Within vdW-DF-cx, tetragonal Ir4HgGa3 in P4/mmm is found to have a DOS within ~0.2 eV of E_F of 0.414 states/eV per atom. tetragonal TaCo4Al5 in P4/mmm was studied in WC, where its DOS within ~0.2 eV of E_F equals 0.483 states/eV per atom. monoclinic TaV2S3Se3 in Cm (at the lattice parameters of TaMo2S3Se3) was studied in r2SCAN+D3(BJ), where its DOS within ~0.2 eV of E_F equals 0.170 states/eV per atom, its spin polarization P close to the Fermi level equals -52.07 % and its largest on-site spin moment equals 1.248 Bohr magnetons. hexagonal Ca2PdCuP2 in P-6m2 was studied in OFR2, where its DOS within ~0.2 eV of E_F equals 0.230 states/eV per atom. Within TASK, orthorhombic VMo4Sn in Cmmm (pressurized to 1.5 GPa) is found to have a DOS within ~0.2 eV of E_F of 0.874 states/eV per atom. Within GGA-PBEsol, tetragonal Hf5Fe4Au in P4/mmm (at the lattice parameters of Ti5Fe4Au) is found to have a DOS within ~0.2 eV of E_F of 0.446 states/eV per atom. tetragonal Y2AuPd3 in P4mm (+1.5% [100] uniaxial strain) was studied in BLYP (remark: doubtful), where its DOS within ~0.2 eV of E_F equals 0.404 states/eV per atom. tetragonal YMn2Ga2 in P4/nmm was studied in r²SCAN (remark: doubtful), where its DOS within ~0.2 eV of E_F equals 0.575 states/eV per atom. Within vdW-DF2, trigonal Pt2NiCoAl6 in P3m1 is found to have a DOS within ~0.2 eV of E_F of 0.340 states/eV per atom. orthorhombic Hf3NbCN2 in Imm2 was studied in r²SCAN, where its DOS within ~0.2 eV of E_F equals 0.407 states/eV per atom. Within LDA+U, NiF3 in Pm-3m (on the lattice of TiF3) is found to have a DOS within ~0.2 eV of E_F of 0.802 states/eV per atom, an average band velocity magnitude at E_F of 1.792 10⁵ m/s, a spin polarization P close to the Fermi level of 81.36 % and a largest on-site spin moment of 1.537 Bohr magnetons. Within GGA-PBEsol, MoNi3 in R-3m (on the lattice of MoPd3) is found to have a DOS within ~0.2 eV of E_F of 1.740 states/eV per atom and an average band velocity magnitude at E_F of 2.264 10⁵ m/s. SnGe5C2 in Pmm2 was studied in GFN1-xTB (tight binding), where its DOS within ~0.2 eV of E_F equals 0.045 states/eV per atom, its modulus of rigidity (Hill average) equals 40.77 GPa, its modulus of elasticity (Hill average) equals 106.7 GPa, its ν_VRH equals 0.309, its theoretical Vickers hardness (H_v, empirical model) equals 6.157 GPa and its longitudinal wave velocity of the polycrystalline aggregate equals 5.112 km s⁻¹. Within r²SCAN, Mn3Pb in P63/mmc (at 2 GPa) is found to have a DOS within ~0.2 eV of E_F of 0.725 states/eV per atom, a spin polarization P close to the Fermi level of -55.89 %, a modulus of rigidity (Hill average) of 43.17 GPa, a modulus of elasticity (Hill average) of 105.5 GPa, an elastic stiffness constant C11 of 105.8 GPa and an elastic stiffness constant C12 of 30.82 GPa. La4AgAuSi4 in Cm was studied in GGA-PBEsol, where its DOS within ~0.2 eV of E_F equals 0.640 states/eV per atom. Within rev-vdW-DF2, trigonal MnWS2Se2 in P-3m1 is found to have a DOS within ~0.2 eV of E_F of 0.362 states/eV per atom, a spin polarization P close to the Fermi level of -42.11 % and a largest on-site spin moment of 2.673 Bohr magnetons. tetragonal Pd5AuSb in P4/mmm was studied in r²SCAN, where its DOS within ~0.2 eV of E_F equals 0.478 states/eV per atom, its modulus of rigidity (Hill average) equals 40.62 GPa, its modulus of elasticity (Hill average) equals 112.1 GPa, its elastic stiffness constant C11 equals 186.4 GPa, its elastic stiffness constant C12 equals 132.5 GPa and its elastic stiffness constant C13 equals 143.4 GPa. Within vdW-DF, cubic MnNbZn4 in F-43m is found to have a DOS within ~0.2 eV of E_F of 0.577 states/eV per atom, a spin polarization P close to the Fermi level of 45.32 % and a largest on-site spin moment of 2.802 Bohr magnetons. Within WC, cubic ZrCoCu4 in F-43m is found to have a DOS within ~0.2 eV of E_F of 0.823 states/eV per atom, a spin polarization P close to the Fermi level of -33.31 % and a largest on-site spin moment of 0.754 Bohr magnetons. rhombohedral NaZn4As3 in R-3m (+1.6% [11-20] uniaxial strain) was studied in rMS-RPBEl, where its DOS within ~0.2 eV of E_F equals 0.033 states/eV per atom. orthorhombic Zr2IrNi in Amm2 was studied in r²SCAN, where its DOS within ~0.2 eV of E_F equals 0.755 states/eV per atom and its average band velocity magnitude at E_F equals 3.452 10⁵ m/s. SrLa2Cu3Ag3 in P-62m was studied in vdW-DF3-opt1, where its DOS within ~0.2 eV of E_F equals 0.658 states/eV per atom. Within r²SCAN, monoclinic GdC2 in C2/m is found to have a DOS within ~0.2 eV of E_F of 0.088 states/eV per atom, a spin polarization P close to the Fermi level of 25.81 %, a modulus of rigidity (Hill average) of 50.46 GPa, a modulus of elasticity (Hill average) of 131.7 GPa, a largest on-site spin moment of 6.960 Bohr magnetons and a ν_VRH of 0.305. TaAg8 in I4/mmm (+1.6% biaxial strain in the (001) plane) was studied in HSE, where its DOS within ~0.2 eV of E_F equals 0.516 states/eV per atom. Within HSE12s, monoclinic RuCuAl4 in C2/m is found to have a DOS within ~0.2 eV of E_F of 0.159 states/eV per atom. Within v2-sregTM, FeAu2Ga in Fm-3m (remark: not the ground state) is found to have a DOS within ~0.2 eV of E_F of 0.721 states/eV per atom, an average band velocity magnitude at E_F of 4.526 10⁵ m/s, a spin polarization P close to the Fermi level of -59.92 % and a largest on-site spin moment of 2.905 Bohr magnetons. Within WC, tetragonal Ba2RuZnO6 in I4/mmm (at the lattice parameters of Sr2RuZnO6) is found to have a DOS within ~0.2 eV of E_F of 0.509 states/eV per atom, a spin polarization P close to the Fermi level of 82.91 % and a largest on-site spin moment of 0.868 Bohr magnetons. rhombohedral SbGaSe2Te in R3m (pressurized to 8 GPa) was studied in r2SCAN+D4, where its DOS within ~0.2 eV of E_F equals 0.240 states/eV per atom. Within rev-vdW-DF2, rhombohedral TaS2 in R-3m (pressurized to 1 GPa) is found to have a DOS within ~0.2 eV of E_F of 0.493 states/eV per atom. Ge3Si4C3 in Cm (at 8 GPa) was studied in r²SCAN (remark: doubtful: the cell's symmetry or starting geometry may have kept it from a lower structure), where its DOS within ~0.2 eV of E_F equals 0.131 states/eV per atom. Within MN15-L, orthorhombic Ba2RhPdSn4 in Amm2 (remark: doubtful: the k-mesh, or the interpolation on it, may be too coarse) is found to have a DOS within ~0.2 eV of E_F of 0.455 states/eV per atom. tetragonal Al5PtNi2 in I4/mmm was studied in optPBE-vdW, where its DOS within ~0.2 eV of E_F equals 0.275 states/eV per atom.